AlW2, (11-20) thin film, film thickness ~13 Å, {110}-oriented with respect to the parent cubic axes, Ge in place of the outermost Al
functional: SG4
vacuum work function: 4.64 eV